Simulation summary

CuRh2Zr (space group P4/mmm, No. 123); HSE06; lowest zone-center optical phonon frequency (negative if imaginary): 138.0 1/cm
VN2S6 (space group R3), +2.25% biaxial strain in the (0001) plane; r2SCAN+D3(BJ); lowest zone-center optical phonon frequency (negative if imaginary): 123.6 1/cm
HfMn3Ti2V6 (space group Immm, No. 71), -3.6% isotropic strain within the (001) plane; r2SCAN; lowest zone-center optical phonon frequency (negative if imaginary): 138.2 1/cm
HgPb6Te7 (space group I4/mmm, No. 139); PBEsol; lowest zone-center optical phonon frequency (negative if imaginary): -31.00 1/cm
BaLa2Zn2 (space group Cmmm, No. 65), fixed BaCa2Zn2 cell; HSE06; lowest zone-center optical phonon frequency (negative if imaginary): 34.46 1/cm
Al3Sc2Zn (space group R-3m, No. 166), +0.75% isotropic strain within the (0001) plane; PET-OMat-S (machine-learned potential); lowest zone-center optical phonon frequency (negative if imaginary): 110.9 1/cm
ordered CdS0.2Te0.8 (space group R3m, No. 160), +0.8% axial strain in the [1-100] direction; r2SCAN; lowest zone-center optical phonon frequency (negative if imaginary): 21.19 1/cm
AlBi3In2 (space group Cm, No. 8); r2SCAN; lowest zone-center optical phonon frequency (negative if imaginary): 26.46 1/cm